Simulation summary

one Ta atom on a perfect, vacancy-free 1H-WSe2 ML sheet (freestanding), where it lands by r2SCAN+rVV10 => Bader charge of Ta 0.72 e, Hirshfeld spin moment of Ta 3.03 μ_B, spin moment of the whole cell (N↑ − N↓) 5 μ_B, nearest-neighbour Ta–Se distance 2.52 Å, nearest-neighbour Ta–W distance 3.20 Å
Ta atom dissolved interstitially in amorphous W4N, relaxed from the largest voids, mean over sites by DFT (r2SCAN) (remark: a learned potential made the glass) => Bader charge of Ta at its equilibrium site 1.28 e, V_B(Ta), relaxed site 13.3 Å^3, m_Ta at the local minimum 0.0 μ_B, shortest Ta–X distance (X = any atom), relaxed geometry 2.21 Å
Ta atom dissolved interstitially in amorphous MoN, relaxed from the largest voids, mean over sites by DFT (r2SCAN) (remark: a learned potential made the glass) => Bader charge of Ta at its equilibrium site 2.13 e, V_B(Ta), relaxed site 11.2 Å^3, m_Ta at the local minimum 0.0 μ_B, shortest Ta–X distance (X = any atom), relaxed geometry 2.01 Å
gold (Fm-3m, No. 225), substitutional Ta on the Au site at the (111) intrinsic stacking fault by DFT (r2SCAN) => Bader charge of Ta at the site nearest the fault plane 1.73 e, nearest-neighbour distance of Ta at the site closest to the fault plane 2.87 Å, tantalum Bader net charge away from the fault (bulk-like site) 1.72 e, nearest-neighbor distance of Ta far from the fault 2.869 Å, relaxation volume far from the fault 0.0 Å^3
am-Al2O3 with a surface OH concentration of 7.2 per nm², Ta atom (bonded to 5 F, and to 3 O of the surface) of intact adsorbed TaF5, coverage 0.90 per nm² by r2SCAN on r2SCAN+rVV10 geometries (remark: one small patch, and a learned potential made the glass; the surface is metastable, as it has a lower form; a bond of the surface opens) => ground-state Bader charge of Ta 3.12 e, Bader charge of Ta with the core hole (hole charge included) 3.05 e, extra electrons in the adsorbate's Bader volumes with the core hole relative to the ground state (overestimate of charge transfer) 0.41
TaN(100) (cubic, clean, distorted), surface Ta atom (bonded to 5 N, and to O of the adsorbate; 0.6 Å below the adsorbate-free surface's top heavy atom; one of 2 alike) beside intact adsorbed HCOOH, coverage 0.65 per nm² by r2SCAN on r2SCAN+rVV10 geometries (remark: the thin slab distorts; the surface is metastable, as it has a lower form; at best metastable, as a reacted form is lower) => ground-state Bader charge of Ta 1.78 e, Bader charge of Ta with the core hole (hole charge included) 1.28 e, max–min spread in initial-state Ta 4f7/2 chemical shifts among like atoms 0.07 eV
single Ta atom on freestanding 1H-MoS2 monolayer with one S vacancy in the top S layer, where it lands from below by r2SCAN+rVV10 => Bader charge of Ta 1.46 e, Hirshfeld spin moment of Ta 0.10 μ_B, spin moment of the whole cell (N↑ − N↓) 1 μ_B, nearest-neighbour Ta–S distance 2.30 Å, nearest-neighbour Ta–Mo distance 2.33 Å
W (Im-3m), Ta on W's site at the top of the slip by 1/2[11-1] on (112) by DFT (r2SCAN) => Bader charge of Ta at the site nearest the fault plane 0.75 e, nearest-neighbour distance of Ta at the site closest to the fault plane 2.748 Å, tantalum Bader net charge away from the fault (bulk-like site) 0.81 e, nearest-neighbor distance of Ta far from the fault 2.762 Å, relaxation volume far from the fault 1.6 Å^3
scandium trialuminide (Pm-3m, No. 221), Ta_Sc at the (111) APB, with a shift of 1/2[1-10] by r2SCAN (VASP) => Bader charge of Ta at the site nearest the fault plane -0.8 e, d_min(Ta–Al) at the site closest to the fault plane 2.731 Å, distance of the Ta atom from its nominal position when occupying the site nearest the fault plane 0.07 Å, tantalum Bader net charge away from the fault (bulk-like site) -0.7 e, d_min(Ta–Al) far from the fault 2.853 Å, off-center displacement of Ta far from the fault 0.01 Å
uncovered (111) face of iridium, Ta atom (bonded to 5 Cl, and to 3 Ir of the surface) of intact adsorbed TaCl5, coverage 0.98 per nm² by r2SCAN on r2SCAN+rVV10 geometries => ground-state Bader charge of Ta 2.14 e, Bader charge of Ta with the core hole (hole charge included) 1.66 e, extra electrons in the adsorbate's Bader volumes with the core hole relative to the ground state (overestimate of charge transfer) 1.21
one Ta atom on a perfect, vacancy-free 1H-MoTe2 ML sheet (freestanding), where it lands by r2SCAN+rVV10 => Bader charge of Ta 0.60 e, Hirshfeld spin moment of Ta 2.83 μ_B, spin moment of the whole cell (N↑ − N↓) 5 μ_B, nearest-neighbour Ta–Te distance 2.68 Å, nearest-neighbour Ta–Mo distance 3.31 Å
tantalum trialuminide (I4/mmm, No. 139), D022 structure by DFT (r2SCAN) => Bader charge of Ta (on the site beside 12 Al) -1.40 e, Bader charge of Al (on the site beside 4 Ta and 8 Al) 0.54 e
sandwich of non-crystalline Ta2O5 between TiN(001) slabs (oxygen content raised by 5.2 atoms per nm²), Ta atom (bonded to 6 O at 1.90 to 2.15 Å and 1 N at 2.81 Å; 2.7 Å into the amorphous Ta2O5 from the electrode's outer plane) in a stack by DFT (r2SCAN) (remark: one small model of the interface) => ground-state Bader charge of Ta 2.98 e, electron accumulation on the atom upon its core ionization, counted over bands within approx. 1 eV of the Fermi level 0.31
Ta atom dissolved interstitially in amorphous WN, relaxed from the largest voids, mean over sites by DFT (r2SCAN) (remark: a learned potential made the glass) => Bader charge of Ta at its equilibrium site 2.07 e, V_B(Ta), relaxed site 11.7 Å^3, m_Ta at the local minimum 0.0 μ_B, shortest Ta–X distance (X = any atom), relaxed geometry 1.98 Å
Ta single atom on pristine GaS monolayer, free-standing, where it lands by r2SCAN+rVV10 => Bader charge of Ta 1.49 e, Hirshfeld spin moment of Ta 0.64 μ_B, spin moment of the whole cell (N↑ − N↓) 1 μ_B, nearest-neighbour Ta–S distance 2.35 Å, nearest-neighbour Ta–Ga distance 2.45 Å
uncovered (110) face of tantalum, surface Ta atom (bonded to 10 Ta, and to O of the adsorbate; level with the adsorbate-free surface's top heavy atom; one of 3 alike) beside the adsorbed product of the step Ru(dmbd)(CO)3 → Ru(dmbd)(CO)2* + CO* (dmbd = 2,3-dimethylbutadiene), coverage 0.81 per nm² by r2SCAN on r2SCAN+rVV10 geometries (remark: the product may have lower forms) => ground-state Bader charge of Ta 0.17 e, Bader charge of Ta with the core hole (hole charge included) -0.52 e